Computed values

According to r²SCAN, a tellurium-on-arsenic substitution (TeAs) (site 1 of 3) in Pt4SrAs6 [C2/c, #15] (1 in 24) has a substitution energy E_sub of 0.85 eV.
According to r2SCAN+rVV10, Mg substituting for Al in In3GaAl2N6 [C2] (1 in 8) has a substitution energy E_sub of 3.12 eV.
According to MACE-MPA-0 (machine-learned potential), O substituting for N (site 4 of 5) in In3Ga3N5As [Cm] (1 in 15) has a substitution energy E_sub of -2.47 eV.
According to r2SCAN+rVV10, Ag substituting for W in scheelite-type BaWO4 [I41/a] (1 in 4) has a substitution energy E_sub of 14.71 eV.
At the r²SCAN level, a germanium-on-selenium substitution (GeSe) (site 1 of 4) in 6R-TaSe2 [R3m, #160] (1 in 16) (remark: doubtful: it includes the strain energy of another functional's geometry) shows a substitution energy E_sub of 2.39 eV.
At the PET-OMat-S (machine-learned potential) level, a silver-on-mercury substitution (AgHg) (next to 1 Se and 3 Te) in Hg2Cd4Se3Te3 [P3m1, #156] (1 in 6) shows a substitution energy E_sub of 0.25 eV.
At the MS-B86bl level, a tin-on-nickel substitution (SnNi) in NiB [Cmcm, #63] (1 in 12) (remark: doubtful: it includes the strain energy of another functional's geometry) shows a substitution energy E_sub of 5.10 eV.
According to r²SCAN, Mn substituting for Mg in MgYIn [P31m] (1 in 9) (remark: doubtful: it includes the strain energy of another functional's geometry) has a substitution energy E_sub of 0.48 eV.
According to optB86b-vdW, Pb substituting for Ir in TaIrSi [Pnma] (1 in 8) (remark: doubtful: it includes the strain energy of another functional's geometry) has a substitution energy E_sub of 6.19 eV.
At the PET-OMat-S (machine-learned potential) level, a nickel-on-gold substitution (NiAu) (8-fold site) in Ag2Au9Sr3 [C2/m, #12] (1 in 18) shows a substitution energy E_sub of 0.67 eV.
At the PBEsol+D3 level, a silicon-on-gallium substitution (SiGa) (site 4 of 5) in AlGa5P2As4 [Pmm2, #25] (1 in 10) (remark: doubtful: it includes the strain energy of another functional's geometry) shows a substitution energy E_sub of 1.25 eV.
According to vdW-DF-cx, a strontium-on-zirconium substitution (SrZr) in CdI2-type ZrTe2 (1 in 9) (remark: doubtful: it includes the strain energy of another functional's geometry) has a substitution energy E_sub of 0.76 eV.
At the rev-vdW-DF2 level, a barium-on-lanthanum substitution (BaLa) in SnIn2La [P4/mmm, #123] (1 in 8) (remark: doubtful: it includes the strain energy of another functional's geometry) shows a substitution energy E_sub of 0.84 eV.
According to optB88-vdW, a hafnium-on-lanthanum substitution (HfLa) in La2Sr2O5 [Cmce, #64] (1 in 8) (remark: doubtful: it includes the strain energy of another functional's geometry) has a substitution energy E_sub of 1.75 eV.
According to r²SCAN, Mg substituting for Ta in Ta2Si [I4/mcm] (1 in 16) has a substitution energy E_sub of 1.54 eV.
According to GGA-PBEsol, an antimony-on-tellurium substitution (SbTe) (site 1 of 2) in Cu2MgSiSTe3 [Cm, #8] (1 in 12) has a substitution energy E_sub of 1.09 eV.